DFT results

manganese palladium telluride (MnPdTe) [Pnma, no. 62] / r2SCAN meta-GGA / shear modulus 28 GPa / Young's modulus E 74 GPa
TiV2C3 [P-3m1] / r2SCAN meta-GGA / V/N 9.3 Å³/atom
Hf2B2C [R-3m, no. 166] / r2SCAN meta-GGA / ρ 11.85 g/cc / energy above the lowest-energy combination of other phases 34 meV per atom / energy of cohesion 7.59 eV/atom / total density of states (TDOS) at EF 0.09 per eV per atom
radium strontium copper oxide (RaSrCu4O8) [Cmmm, no. 65] / HSE06 hybrid DFT / calculated E_gap 2.65 eV
intermetallic KNaAu4 [F-43m, no. 216], wavelength: 633, thickness: 10 / r2SCAN meta-GGA / b* 7 / chroma 23 / solar-weighted absorptance of a planar surface 34 % / visible light transmittance of a film 10 nm thick 57 % / spectral bandwidth of optical hyperbolicity 0.00 eV / reflectance difference between polarizations at 633 nm 0 points
SrW6Br6Cl8 [R-3, no. 148] / r2SCAN meta-GGA / magnetic moment per atom 0.00 Bohr magnetons per atom
skutterudite-type NiP3 / linear response in r2SCAN / electron-phonon interaction constant λ 0.57
Ni6Pd [R-3] / r2SCAN meta-GGA / ρ 9.69 g/cc / energy above the lowest-energy combination of other phases 34 meV per atom / energy of cohesion 4.54 eV/atom / total density of states (TDOS) at EF 1.19 per eV per atom
strontium lanthanum oxide (SrLa2O4) [Pnma, no. 62], (001) surface / r2SCAN meta-GGA / surface energy γ 0.68 J m-2
niobium nitride (Nb2N3) [Pnma, no. 62] / r2SCAN, for the best-conducting or the mean polarisation (remark: above a zero of ε1 at 0.76 eV that is too damped to count) / first plasmon energy Ep (best-conducting or mean polarisation) 13.81 eV
MgSnVO3F3 [Pmn21, no. 31] / r2SCAN meta-GGA (remark: the magnetic order is undecided) / magnetic moment per atom 0.22 Bohr magnetons per atom
ScTi4C4O [P42/m, no. 84], (130) surface / r2SCAN meta-GGA / WF 3.35 eV